Relaxed structures from a DFT study of AlI3 adsorbed on Al-terminated Al3Ti(110) precovered with 17.1 Al per nm²

They can include metastable forms and reference structures, such as a clean host or a free molecule. Learned potentials proposed many of the starting structures, and made any amorphous part.

A slab (Al91I3Ti18), relaxed in rev-vdW-DF2 with the first 48 atoms held:
112
Lattice="10.842 0 0 -2.7105 12.9145 0 0 0 27.5" pbc="T T F"
Al 1.355 2.152 6
Al 4.066 2.152 6
Al 6.776 2.152 6
Al 9.487 2.152 6
Al -1.355 6.457 6
Al 1.355 6.457 6
Al 4.066 6.457 6
Al 6.776 6.457 6
Al -1.355 10.762 6
Al 1.355 10.762 6
Al 4.066 10.762 6
Al 6.776 10.762 6
Al 0 0 7.355
Ti 2.711 0 7.355
Al 5.421 0 7.355
Ti 8.132 0 7.355
Ti 0 4.305 7.355
Al 2.71 4.305 7.355
Ti 5.421 4.305 7.355
Al 8.132 4.305 7.355
Al 0 8.61 7.355
Ti 2.711 8.61 7.355
Al 5.421 8.61 7.355
Ti 8.131 8.61 7.355
Al 1.355 2.152 8.71
Al 4.066 2.152 8.71
Al 6.776 2.152 8.71
Al 9.487 2.152 8.71
Al -1.355 6.457 8.71
Al 1.355 6.457 8.71
Al 4.066 6.457 8.71
Al 6.776 6.457 8.71
Al -1.355 10.762 8.71
Al 1.355 10.762 8.71
Al 4.066 10.762 8.71
Al 6.776 10.762 8.71
Ti 0 0 10.066
Al 2.711 0 10.066
Ti 5.421 0 10.066
Al 8.132 0 10.066
Al 0 4.305 10.066
Ti 2.71 4.305 10.066
Al 5.421 4.305 10.066
Ti 8.132 4.305 10.066
Ti 0 8.61 10.066
Al 2.711 8.61 10.066
Ti 5.421 8.61 10.066
Al 8.131 8.61 10.066
Al 4.069 2.147 11.426
Al 6.774 2.148 11.415
Al 1.359 2.155 11.413
Al 9.485 2.155 11.413
Al -1.352 6.463 11.403
Al 1.352 6.463 11.406
Al 4.065 6.456 11.398
Al 6.774 6.457 11.402
Al -1.355 10.768 11.406
Al 1.357 10.762 11.408
Al 4.061 10.761 11.416
Al 6.776 10.765 11.408
Ti 2.718 0 12.711
Ti 8.128 0.002 12.718
Ti 0.001 4.314 12.739
Ti 5.419 4.31 12.736
Ti 8.132 8.623 12.696
Al 2.71 4.296 12.846
Al 8.13 4.309 12.816
Ti 2.705 8.598 12.756
Al -0.003 8.653 12.842
Al 0.004 0.013 12.865
Al 5.419 8.636 12.858
Al 2.711 12.91 12.902
Al 6.769 2.147 14.14
Al 1.363 2.172 14.148
Al 9.488 2.159 14.141
Al -1.351 6.5 14.104
Al 1.347 6.478 14.08
Al 4.066 6.458 14.096
Al 6.787 6.477 14.087
Al -1.355 10.784 14.129
Al 1.356 10.784 14.134
Al 4.053 10.785 14.15
Al 6.779 10.791 14.131
Al 4.075 2.147 14.157
Al 2.734 0.008 15.507
Al 8.062 0.056 15.516
Al 8.122 8.648 15.485
Al 0.043 4.346 15.581
Al 5.459 4.383 15.553
Al 8.186 4.361 15.602
Al 2.685 8.655 15.606
Al 10.829 0.056 15.744
Al 2.728 4.376 15.679
Al -0.02 8.67 15.716
Al 5.423 8.717 15.713
Al 5.372 0.267 16.105
Al 4.106 6.559 16.845
Al 6.822 6.511 16.895
Al 9.462 6.514 16.895
Al 1.415 2.202 16.959
Al 9.535 2.234 16.983
Al 6.873 2.337 16.992
Al 1.297 6.547 17.03
Al -1.372 10.809 16.982
Al 1.341 10.849 16.981
Al 6.767 10.843 16.985
Al 4.04 10.876 16.981
Al 4.098 2.499 17.203
Al 3.963 6.172 19.358
I 4.511 3.624 19.896
I 1.329 6.412 19.859
I 5.293 7.688 20.887

A slab (Al91I3Ti18), relaxed in rev-vdW-DF2 with the first 48 atoms held:
112
Lattice="10.842 0 0 -2.7105 12.9145 0 0 0 27.5" pbc="T T F"
Al 1.355 2.152 6
Al 4.066 2.152 6
Al 6.776 2.152 6
Al 9.487 2.152 6
Al -1.355 6.457 6
Al 1.355 6.457 6
Al 4.066 6.457 6
Al 6.776 6.457 6
Al -1.355 10.762 6
Al 1.355 10.762 6
Al 4.066 10.762 6
Al 6.776 10.762 6
Al 0 0 7.355
Ti 2.711 0 7.355
Al 5.421 0 7.355
Ti 8.132 0 7.355
Ti 0 4.305 7.355
Al 2.71 4.305 7.355
Ti 5.421 4.305 7.355
Al 8.132 4.305 7.355
Al 0 8.61 7.355
Ti 2.711 8.61 7.355
Al 5.421 8.61 7.355
Ti 8.131 8.61 7.355
Al 1.355 2.152 8.71
Al 4.066 2.152 8.71
Al 6.776 2.152 8.71
Al 9.487 2.152 8.71
Al -1.355 6.457 8.71
Al 1.355 6.457 8.71
Al 4.066 6.457 8.71
Al 6.776 6.457 8.71
Al -1.355 10.762 8.71
Al 1.355 10.762 8.71
Al 4.066 10.762 8.71
Al 6.776 10.762 8.71
Ti 0 0 10.066
Al 2.711 0 10.066
Ti 5.421 0 10.066
Al 8.132 0 10.066
Al 0 4.305 10.066
Ti 2.71 4.305 10.066
Al 5.421 4.305 10.066
Ti 8.132 4.305 10.066
Ti 0 8.61 10.066
Al 2.711 8.61 10.066
Ti 5.421 8.61 10.066
Al 8.131 8.61 10.066
Al 4.067 2.149 11.415
Al 6.775 2.146 11.425
Al 1.356 2.154 11.411
Al 9.486 2.155 11.417
Al -1.353 6.463 11.403
Al 1.352 6.461 11.404
Al 4.069 6.455 11.4
Al 6.777 6.457 11.402
Al -1.355 10.762 11.413
Al 1.358 10.769 11.404
Al 4.064 10.763 11.405
Al 6.778 10.76 11.417
Ti 2.711 0.005 12.713
Ti 0.001 4.313 12.737
Ti 5.424 4.309 12.735
Ti 2.71 8.62 12.695
Ti 5.42 12.908 12.714
Al 2.714 4.309 12.818
Al 8.133 4.295 12.844
Ti 8.136 8.598 12.756
Al 0.006 8.65 12.842
Al 0 0.004 12.87
Al 5.417 8.637 12.86
Al 2.708 12.912 12.898
Al 4.072 2.145 14.14
Al 1.357 2.157 14.139
Al 9.485 2.165 14.149
Al -1.343 6.476 14.078
Al 1.355 6.497 14.103
Al 4.056 6.476 14.087
Al 6.776 6.454 14.102
Al -1.349 10.778 14.141
Al 1.36 10.79 14.127
Al 4.059 10.792 14.128
Al 6.769 2.147 14.158
Al 6.786 10.772 14.155
Al 2.772 0.037 15.51
Al 8.115 0.014 15.513
Al 2.731 8.674 15.49
Al -0.025 4.338 15.578
Al 2.668 4.359 15.607
Al 5.387 4.372 15.553
Al 8.165 8.605 15.605
Al 8.124 4.348 15.674
Al 0.035 8.664 15.712
Al 5.426 8.697 15.722
Al 0.021 0.043 15.761
Al 5.464 0.246 16.053
Al 1.392 6.517 16.883
Al 4.03 6.509 16.899
Al 6.743 6.524 16.854
Al 1.316 2.228 16.987
Al 9.439 2.189 16.96
Al 3.98 2.315 16.982
Al -1.285 6.516 17.026
Al -1.329 10.813 16.976
Al 1.386 10.839 16.964
Al 6.796 10.815 17.003
Al 4.073 10.852 16.979
Al 6.747 2.468 17.197
Al 6.911 6.119 19.363
I 6.345 3.578 19.906
I -1.295 6.35 19.854
I 5.595 7.637 20.902

A slab (Al91I3Ti18), relaxed in rev-vdW-DF2 with the first 48 atoms held:
112
Lattice="10.842 0 0 -2.7105 12.9145 0 0 0 27.5" pbc="T T F"
Al 1.355 2.152 6
Al 4.066 2.152 6
Al 6.776 2.152 6
Al 9.487 2.152 6
Al -1.355 6.457 6
Al 1.355 6.457 6
Al 4.066 6.457 6
Al 6.776 6.457 6
Al -1.355 10.762 6
Al 1.355 10.762 6
Al 4.066 10.762 6
Al 6.776 10.762 6
Al 0 0 7.355
Ti 2.711 0 7.355
Al 5.421 0 7.355
Ti 8.132 0 7.355
Ti 0 4.305 7.355
Al 2.71 4.305 7.355
Ti 5.421 4.305 7.355
Al 8.132 4.305 7.355
Al 0 8.61 7.355
Ti 2.711 8.61 7.355
Al 5.421 8.61 7.355
Ti 8.131 8.61 7.355
Al 1.355 2.152 8.71
Al 4.066 2.152 8.71
Al 6.776 2.152 8.71
Al 9.487 2.152 8.71
Al -1.355 6.457 8.71
Al 1.355 6.457 8.71
Al 4.066 6.457 8.71
Al 6.776 6.457 8.71
Al -1.355 10.762 8.71
Al 1.355 10.762 8.71
Al 4.066 10.762 8.71
Al 6.776 10.762 8.71
Ti 0 0 10.066
Al 2.711 0 10.066
Ti 5.421 0 10.066
Al 8.132 0 10.066
Al 0 4.305 10.066
Ti 2.71 4.305 10.066
Al 5.421 4.305 10.066
Ti 8.132 4.305 10.066
Ti 0 8.61 10.066
Al 2.711 8.61 10.066
Ti 5.421 8.61 10.066
Al 8.131 8.61 10.066
Al 1.359 2.154 11.405
Al 4.068 2.153 11.43
Al 6.775 2.153 11.418
Al 9.481 2.154 11.41
Al 1.35 6.465 11.4
Al 4.069 6.46 11.393
Al 6.773 6.456 11.406
Al 9.484 6.46 11.405
Al -1.358 10.765 11.41
Al 1.359 10.766 11.403
Al 4.059 10.769 11.413
Al 6.777 10.764 11.415
Ti 2.72 0.005 12.707
Ti 8.127 0.012 12.724
Ti -0.003 4.31 12.697
Ti 2.707 8.615 12.726
Ti 8.126 8.619 12.743
Al 2.704 4.316 12.834
Ti 5.42 4.325 12.765
Al 8.131 4.301 12.835
Al -0.003 8.646 12.832
Al 0.002 0.032 12.861
Al 5.423 0.025 12.902
Al 5.413 8.657 12.867
Al 1.369 2.185 14.124
Al 9.486 2.19 14.134
Al -1.341 6.486 14.107
Al 1.353 6.494 14.087
Al 4.069 6.506 14.085
Al 6.795 6.483 14.078
Al -1.352 10.813 14.136
Al 1.364 10.814 14.117
Al 4.059 10.813 14.139
Al 6.785 10.819 14.148
Al 4.079 2.164 14.169
Al 6.768 2.184 14.157
Al 2.749 0.043 15.494
Al 8.052 0.113 15.524
Al 0.07 4.388 15.486
Al 2.728 8.734 15.538
Al 2.765 4.429 15.632
Al 5.506 4.479 15.622
Al 8.165 8.727 15.567
Al -0.008 0.124 15.735
Al 8.221 4.475 15.694
Al 0.03 8.749 15.668
Al 5.459 8.8 15.734
Al 5.367 0.368 16.168
Al 4.075 6.656 16.816
Al 1.442 2.278 16.938
Al -1.258 6.587 16.913
Al 1.367 6.618 16.911
Al 9.561 2.327 16.984
Al 6.902 2.426 17.018
Al 6.889 6.676 17.034
Al -1.353 10.892 16.988
Al 1.363 10.912 16.977
Al 6.784 10.946 17.003
Al 4.046 10.954 16.98
Al 4.11 2.623 17.243
Al 4.317 6.456 19.333
I 6.839 7.238 19.835
I 4.334 3.849 19.908
I 2.675 7.733 20.778

A slab (Al91I3Ti18), relaxed in rev-vdW-DF2 with the first 48 atoms held:
112
Lattice="10.842 0 0 -2.7105 12.9145 0 0 0 27.5" pbc="T T F"
Al 1.355 2.152 6
Al 4.066 2.152 6
Al 6.776 2.152 6
Al 9.487 2.152 6
Al -1.355 6.457 6
Al 1.355 6.457 6
Al 4.066 6.457 6
Al 6.776 6.457 6
Al -1.355 10.762 6
Al 1.355 10.762 6
Al 4.066 10.762 6
Al 6.776 10.762 6
Al 0 0 7.355
Ti 2.711 0 7.355
Al 5.421 0 7.355
Ti 8.132 0 7.355
Ti 0 4.305 7.355
Al 2.71 4.305 7.355
Ti 5.421 4.305 7.355
Al 8.132 4.305 7.355
Al 0 8.61 7.355
Ti 2.711 8.61 7.355
Al 5.421 8.61 7.355
Ti 8.131 8.61 7.355
Al 1.355 2.152 8.71
Al 4.066 2.152 8.71
Al 6.776 2.152 8.71
Al 9.487 2.152 8.71
Al -1.355 6.457 8.71
Al 1.355 6.457 8.71
Al 4.066 6.457 8.71
Al 6.776 6.457 8.71
Al -1.355 10.762 8.71
Al 1.355 10.762 8.71
Al 4.066 10.762 8.71
Al 6.776 10.762 8.71
Ti 0 0 10.066
Al 2.711 0 10.066
Ti 5.421 0 10.066
Al 8.132 0 10.066
Al 0 4.305 10.066
Ti 2.71 4.305 10.066
Al 5.421 4.305 10.066
Ti 8.132 4.305 10.066
Ti 0 8.61 10.066
Al 2.711 8.61 10.066
Ti 5.421 8.61 10.066
Al 8.131 8.61 10.066
Al 1.351 2.148 11.411
Al 6.768 2.146 11.41
Al 9.485 2.149 11.41
Al 4.069 2.151 11.412
Al 9.48 6.449 11.399
Al 1.357 6.453 11.398
Al 4.062 6.46 11.403
Al 6.773 6.454 11.405
Al -1.354 10.759 11.407
Al 1.355 10.761 11.429
Al 4.064 10.762 11.418
Al 6.769 10.761 11.408
Ti -0.006 4.298 12.725
Ti 5.414 4.296 12.744
Ti 8.123 8.604 12.696
Ti 0.005 12.913 12.71
Ti 5.415 12.899 12.72
Al 8.125 4.267 12.834
Al -0.011 8.6 12.835
Ti 2.706 8.59 12.764
Al 5.418 8.613 12.837
Al 2.706 4.259 12.863
Al 2.712 12.888 12.904
Al 8.131 12.883 12.865
Al 1.349 2.112 14.143
Al 4.08 2.099 14.138
Al 6.777 2.09 14.133
Al 9.485 2.094 14.13
Al 1.358 6.41 14.089
Al 4.085 6.431 14.076
Al 6.786 6.429 14.105
Al 9.48 6.42 14.085
Al -1.349 10.732 14.129
Al 6.771 10.724 14.134
Al 1.365 10.748 14.17
Al 4.057 10.727 14.155
Al 0.007 4.215 15.529
Al 8.191 8.528 15.482
Al 5.347 12.807 15.52
Al 0.023 12.865 15.496
Al 5.452 4.149 15.576
Al 2.792 8.438 15.62
Al 0.047 8.497 15.634
Al 2.746 4.133 15.725
Al 8.15 4.151 15.669
Al 5.505 8.421 15.703
Al 8.11 12.795 15.751
Al 2.66 12.549 16.145
Al 1.357 6.277 16.822
Al 6.868 6.302 16.901
Al 9.491 6.307 16.911
Al -1.274 10.64 16.941
Al 1.341 2.021 17
Al 4.074 1.965 16.996
Al 6.762 1.971 16.976
Al 9.484 2.014 16.976
Al 4.174 6.229 17.031
Al 4.191 10.49 17.006
Al 6.849 10.578 16.987
Al 1.398 10.301 17.244
Al 1.604 6.465 19.34
I 4.128 5.693 19.836
I 1.622 9.073 19.911
I -0.03 5.192 20.796

A slab (Al91I3Ti18), relaxed in rev-vdW-DF2 with the first 48 atoms held:
112
Lattice="10.842 0 0 -2.7105 12.9145 0 0 0 27.5" pbc="T T F"
Al 1.355 2.152 6
Al 4.066 2.152 6
Al 6.776 2.152 6
Al 9.487 2.152 6
Al -1.355 6.457 6
Al 1.355 6.457 6
Al 4.066 6.457 6
Al 6.776 6.457 6
Al -1.355 10.762 6
Al 1.355 10.762 6
Al 4.066 10.762 6
Al 6.776 10.762 6
Al 0 0 7.355
Ti 2.711 0 7.355
Al 5.421 0 7.355
Ti 8.132 0 7.355
Ti 0 4.305 7.355
Al 2.71 4.305 7.355
Ti 5.421 4.305 7.355
Al 8.132 4.305 7.355
Al 0 8.61 7.355
Ti 2.711 8.61 7.355
Al 5.421 8.61 7.355
Ti 8.131 8.61 7.355
Al 1.355 2.152 8.71
Al 4.066 2.152 8.71
Al 6.776 2.152 8.71
Al 9.487 2.152 8.71
Al -1.355 6.457 8.71
Al 1.355 6.457 8.71
Al 4.066 6.457 8.71
Al 6.776 6.457 8.71
Al -1.355 10.762 8.71
Al 1.355 10.762 8.71
Al 4.066 10.762 8.71
Al 6.776 10.762 8.71
Ti 0 0 10.066
Al 2.711 0 10.066
Ti 5.421 0 10.066
Al 8.132 0 10.066
Al 0 4.305 10.066
Ti 2.71 4.305 10.066
Al 5.421 4.305 10.066
Ti 8.132 4.305 10.066
Ti 0 8.61 10.066
Al 2.711 8.61 10.066
Ti 5.421 8.61 10.066
Al 8.131 8.61 10.066
Al 6.78 2.15 11.403
Al 1.362 2.161 11.399
Al 4.069 2.155 11.405
Al 9.486 2.156 11.398
Al -1.351 6.462 11.411
Al 1.357 6.461 11.41
Al 4.074 6.464 11.409
Al 6.773 6.459 11.411
Al -1.357 10.765 11.408
Al 1.362 10.763 11.407
Al 4.068 10.763 11.419
Al 6.776 10.763 11.429
Ti 2.719 0.006 12.695
Ti 0.006 4.311 12.725
Ti 5.428 4.313 12.744
Ti 2.717 8.625 12.72
Ti 8.126 8.611 12.71
Al 0.011 0.01 12.834
Ti 8.136 0.02 12.765
Al 2.717 4.343 12.834
Al 2.714 12.912 12.836
Al 8.135 4.351 12.863
Al 0.001 8.641 12.865
Al 5.419 8.636 12.904
Al 1.362 2.19 14.084
Al 4.056 2.181 14.105
Al 6.757 2.179 14.076
Al 9.485 2.2 14.09
Al -1.348 6.498 14.143
Al 1.357 6.516 14.13
Al 4.065 6.52 14.133
Al 6.762 6.51 14.138
Al -1.362 10.792 14.129
Al 1.361 10.8 14.134
Al 4.075 10.797 14.156
Al 6.766 10.776 14.171
Al 2.65 0.081 15.482
Al -0.006 4.395 15.529
Al 2.786 8.717 15.52
Al 8.108 8.659 15.495
Al 10.794 0.112 15.633
Al 8.05 0.175 15.623
Al 5.392 4.46 15.577
Al 5.337 0.187 15.699
Al 2.694 4.459 15.669
Al 8.098 4.476 15.724
Al 0.022 8.729 15.751
Al 5.473 8.979 16.151
Al 9.487 2.334 16.824
Al 1.353 2.302 16.91
Al 3.975 2.307 16.899
Al -1.438 10.883 16.94
Al 6.669 2.379 17.03
Al -1.341 6.589 17
Al 1.359 6.596 16.976
Al 4.08 6.64 16.976
Al 6.768 6.645 16.996
Al 1.282 10.946 16.986
Al 3.94 11.037 17.008
Al 6.733 11.229 17.249
Al 9.243 2.151 19.343
I 6.714 2.919 19.831
I 6.504 12.456 19.912
I 0.03 3.416 20.809
